Simulation summary

HSE06 on r2SCAN geometries run on amorphous indium gallium zinc oxide with an atomic ratio of In:Ga:Zn = 5:1:6, In atom (neighbours O at 2.04, 2.10, 2.13, 2.15 and 2.28 Å; nearest metal Zn at 2.91 Å; 2.52 Å from the defect) at interstitial H (charge 0; as H on metal; nearest metals Zn at 1.7 Å, In at 2.5 Å, Zn at 3.1 Å, In at 3.1 Å and In at 3.3 Å) (remark: a learned potential made the glass; the structure isn't a minimum in HSE06; this method's Ga and In couplings were 30 to 70% too small in two measured radicals; the isotropic part lacks core polarization; this form is never the stable one in HSE06) finished: Fermi contact term for ¹¹⁵In = -102 MHz, weakest principal hyperfine coupling to the indium-115 nucleus = -89.0 MHz, ¹¹⁵In hyperfine coupling tensor principal component (intermediate in magnitude) = -107 MHz, ¹¹⁵In A-tensor principal value (largest by absolute value) = -109 MHz
r²SCAN run on amorphous In-Zn oxide (In:Zn = 1:2), In atom (neighbours O at 2.14, 2.16, 2.17, 2.18, 2.24 and 2.31 Å; nearest metal Zn at 3.04 Å; 4.23 Å from the defect) at interstitial H (charge 0; as H on metal; nearest metals Zn at 1.7 Å, In at 2.1 Å, In at 2.5 Å, Zn at 2.9 Å and Zn at 3.0 Å) (remark: a learned potential made the glass; the structure isn't a minimum in HSE06; this method's Ga and In couplings were 30 to 70% too small in two measured radicals; the isotropic part lacks core polarization; this form is never the stable one in HSE06) finished: Fermi contact term for ¹¹⁵In = -52.1 MHz, weakest principal hyperfine coupling to the indium-115 nucleus = -49.5 MHz, ¹¹⁵In hyperfine coupling tensor principal component (intermediate in magnitude) = -53.3 MHz, ¹¹⁵In A-tensor principal value (largest by absolute value) = -53.5 MHz
r²SCAN run on low-density a-InGaZnO4 (ρ = 5.24 g/cm³), In atom (neighbours O at 2.06, 2.13, 2.17, 2.18, 2.28 and 2.42 Å; nearest metal In at 3.28 Å; 4.45 Å from the defect) at an O vacancy (charge +1; the missing O was bonded to 2 In and 2 Zn; nearest metals In at 1.8 Å, In at 2.1 Å, Zn at 2.2 Å, Zn at 2.3 Å and Ga at 3.4 Å) (remark: not checked against measurements; a learned potential made the glass; this method's Ga and In couplings were 30 to 70% too small in two measured radicals; the isotropic part lacks core polarization; this form is never the stable one in HSE06) finished: Fermi contact term for ¹¹⁵In = 58.2 MHz, weakest principal hyperfine coupling to the indium-115 nucleus = 55.5 MHz, ¹¹⁵In hyperfine coupling tensor principal component (intermediate in magnitude) = 56.0 MHz, ¹¹⁵In A-tensor principal value (largest by absolute value) = 63.1 MHz
r²SCAN run on amorphous In-Ga oxide (In:Ga = 1:1), In atom (neighbours O at 2.06, 2.11, 2.14, 2.17 and 2.30 Å; nearest metal Ga at 2.92 Å; 2.34 Å from the defect) at an O vacancy (charge +1; the missing O was bonded to 3 In and 1 Ga; nearest metals Ga at 2.1 Å, In at 2.1 Å, In at 2.3 Å, In at 2.5 Å and Ga at 3.3 Å) (remark: not checked against measurements; a learned potential made the glass; this method's Ga and In couplings were 30 to 70% too small in two measured radicals; the isotropic part lacks core polarization; this form is never the stable one in HSE06) finished: Fermi contact term for ¹¹⁵In = 350 MHz, weakest principal hyperfine coupling to the indium-115 nucleus = 336 MHz, ¹¹⁵In hyperfine coupling tensor principal component (intermediate in magnitude) = 338 MHz, ¹¹⁵In A-tensor principal value (largest by absolute value) = 375 MHz
LAK on r2SCAN geometries run on In-Ga-O in the amorphous phase (In:Ga at. ratio 1:5), metal with the most spin at an O vacancy holding one H (charge 0; with one electron trapped on metals) (remark: not checked against measurements; a learned potential made the glass; the isotropic part lacks core polarization; such forms are almost never the stable ones; most sites may ionize in a larger cell; some sites aren't minima in HSE06) finished: isotropic ¹¹⁵In hyperfine coupling (mean over 5 sites where that is In) = 4661 MHz, minimum ¹¹⁵In a_iso across the 5 sites where that metal is indium = 2676 MHz, isotropic hyperfine coupling constant (hfcc) of indium-115, maximum for the 5 sites in which that atom is indium = 6592 MHz, scatter (1σ) of the isotropic ¹¹⁵In hyperfine coupling (over 5 sites where that is In) = 1631 MHz
LAK on r2SCAN geometries run on amorphous indium gallium zinc oxide with an atomic ratio of In:Ga:Zn = 1:2:1, metal with the most spin at an O vacancy holding one H (charge 0; with one electron trapped on metals) (remark: not checked against measurements; a learned potential made the glass; the isotropic part lacks core polarization; such forms are almost never the stable ones; some sites may ionize in a larger cell) finished: isotropic ¹¹⁵In hyperfine coupling (mean over 8 sites where that is In) = 4936 MHz, minimum ¹¹⁵In a_iso across the 8 sites where that metal is indium = 2115 MHz, isotropic hyperfine coupling constant (hfcc) of indium-115, maximum for the 8 sites in which that atom is indium = 8607 MHz, scatter (1σ) of the isotropic ¹¹⁵In hyperfine coupling (over 8 sites where that is In) = 2718 MHz, isotropic ⁶⁹Ga hyperfine coupling (mean over 5 sites where that is Ga) = 1615 MHz, isotropic ⁶⁹Ga hyperfine coupling (lowest of 5 sites where that is Ga) = 1129 MHz
r²SCAN run on In-Zn-O in the amorphous phase (In:Zn at. ratio 2:1), In atom (neighbours O at 2.04, 2.06, 2.14, 2.15 and 2.41 Å; nearest metal In at 3.07 Å; 5.38 Å from the defect) at an O vacancy (charge +1; the missing O was bonded to 4 In; nearest metals In at 2.0 Å, In at 2.3 Å, In at 2.4 Å, In at 2.8 Å and Zn at 3.7 Å) (remark: not checked against measurements; a learned potential made the glass; the structure isn't a minimum in HSE06; it may ionize in a larger cell; this method's Ga and In couplings were 30 to 70% too small in two measured radicals; the isotropic part lacks core polarization; this form is never the stable one in HSE06) finished: Fermi contact term for ¹¹⁵In = 84.3 MHz, weakest principal hyperfine coupling to the indium-115 nucleus = 82.3 MHz, ¹¹⁵In hyperfine coupling tensor principal component (intermediate in magnitude) = 82.5 MHz, ¹¹⁵In A-tensor principal value (largest by absolute value) = 88.2 MHz
LAK on r2SCAN geometries run on In-Ga-O in the amorphous phase (In:Ga at. ratio 2:1), In atom (neighbours O at 2.06, 2.12 and 2.12 Å; nearest metal In at 3.26 Å; 3.37 Å from the defect) with the most spin in its sphere at an O vacancy holding one H (charge 0; as H on metal; the missing O was bonded to 2 In and 1 Ga; nearest metals Ga at 1.9 Å, In at 2.2 Å, In at 2.3 Å, In at 3.4 Å and In at 3.5 Å) (remark: not checked against measurements; a learned potential made the glass; the isotropic part lacks core polarization; this form is never the stable one in HSE06) finished: Fermi contact term for ¹¹⁵In = 5660 MHz, weakest principal hyperfine coupling to the indium-115 nucleus = 5553 MHz, ¹¹⁵In hyperfine coupling tensor principal component (intermediate in magnitude) = 5558 MHz, ¹¹⁵In A-tensor principal value (largest by absolute value) = 5868 MHz
HSE06 on r2SCAN geometries run on amorphous indium gallium zinc oxide with an atomic ratio of In:Ga:Zn = 3:1:1, In atom (neighbours O at 2.08, 2.11, 2.13 and 2.16 Å; nearest metal Zn at 3.13 Å; 2.22 Å from the defect) with the most spin in its sphere at an O vacancy (charge +1; the missing O was bonded to 3 In and 1 Ga; nearest metals Ga at 1.7 Å, In at 2.2 Å, In at 2.5 Å, In at 2.9 Å and In at 3.4 Å) (remark: not checked against measurements; a learned potential made the glass; this method's Ga and In couplings were 30 to 70% too small in two measured radicals; the isotropic part lacks core polarization; this form is never the stable one in HSE06) finished: Fermi contact term for ¹¹⁵In = 2033 MHz, weakest principal hyperfine coupling to the indium-115 nucleus = 1963 MHz, ¹¹⁵In hyperfine coupling tensor principal component (intermediate in magnitude) = 1968 MHz, ¹¹⁵In A-tensor principal value (largest by absolute value) = 2167 MHz
r²SCAN run on amorphous indium gallium zinc oxide with an atomic ratio of In:Ga:Zn = 1:1:2, In atom (neighbours O at 2.12, 2.16, 2.17, 2.21, 2.24 and 2.26 Å; nearest metal Zn at 2.94 Å; 4.4 Å from the defect) at an O vacancy (charge +1; the missing O was bonded to 2 In, 1 Ga and 1 Zn; nearest metals Ga at 1.9 Å, In at 2.1 Å, Zn at 2.5 Å, In at 2.7 Å and Ga at 3.0 Å) (remark: not checked against measurements; a learned potential made the glass; this method's Ga and In couplings were 30 to 70% too small in two measured radicals; the isotropic part lacks core polarization; this form is never the stable one in HSE06) finished: Fermi contact term for ¹¹⁵In = 67.1 MHz, weakest principal hyperfine coupling to the indium-115 nucleus = 66.4 MHz, ¹¹⁵In hyperfine coupling tensor principal component (intermediate in magnitude) = 66.7 MHz, ¹¹⁵In A-tensor principal value (largest by absolute value) = 68.3 MHz
r²SCAN run on amorphous indium gallium zinc oxide with an atomic ratio of In:Ga:Zn = 2:1:2, In atom (neighbours O at 2.12, 2.16, 2.18, 2.19, 2.19 and 2.51 Å; nearest metal Zn at 2.99 Å; 3.95 Å from the defect) at an O vacancy holding one H (charge 0; as H on metal; the missing O was bonded to 2 In and 1 Ga; nearest metals Ga at 1.6 Å, In at 1.8 Å, In at 3.2 Å, Ga at 3.2 Å and Zn at 3.5 Å) (remark: not checked against measurements; a learned potential made the glass; this method's Ga and In couplings were 30 to 70% too small in two measured radicals; the isotropic part lacks core polarization; this form is never the stable one in HSE06) finished: Fermi contact term for ¹¹⁵In = -35.1 MHz, weakest principal hyperfine coupling to the indium-115 nucleus = -34.3 MHz, ¹¹⁵In hyperfine coupling tensor principal component (intermediate in magnitude) = -34.6 MHz, ¹¹⁵In A-tensor principal value (largest by absolute value) = -36.3 MHz
LAK on r2SCAN geometries run on In-Zn-O in the amorphous phase (In:Zn at. ratio 5:1), In atom (neighbours O at 2.10, 2.13, 2.13, 2.18 and 2.19 Å; H at 2.12 Å; nearest metal Zn at 3.07 Å; 2.12 Å from the defect) at interstitial H (charge 0; as H on metal; nearest metals In at 2.0 Å, In at 2.1 Å, Zn at 3.1 Å, In at 3.2 Å and In at 3.5 Å) (remark: a learned potential made the glass; the structure isn't a minimum in HSE06; the isotropic part lacks core polarization; this form is never the stable one in HSE06) finished: Fermi contact term for ¹¹⁵In = -244 MHz, weakest principal hyperfine coupling to the indium-115 nucleus = -217 MHz, ¹¹⁵In hyperfine coupling tensor principal component (intermediate in magnitude) = -254 MHz, ¹¹⁵In A-tensor principal value (largest by absolute value) = -261 MHz
LAK on r2SCAN geometries run on amorphous In-Ga-Zn oxide (In:Ga:Zn = 2:1:1), In atom (neighbours O at 2.14, 2.18, 2.19, 2.20, 2.27 and 2.29 Å; nearest metal Ga at 3.02 Å; 3.91 Å from the defect) at an O vacancy (charge +1; the missing O was bonded to 2 In and 1 Ga; nearest metals In at 1.9 Å, Ga at 2.2 Å, In at 2.2 Å, Zn at 3.8 Å and In at 3.9 Å) (remark: not checked against measurements; a learned potential made the glass; the isotropic part lacks core polarization; this form is never the stable one in HSE06) finished: Fermi contact term for ¹¹⁵In = -23.4 MHz, weakest principal hyperfine coupling to the indium-115 nucleus = -23.2 MHz, ¹¹⁵In hyperfine coupling tensor principal component (intermediate in magnitude) = -23.4 MHz, ¹¹⁵In A-tensor principal value (largest by absolute value) = -23.7 MHz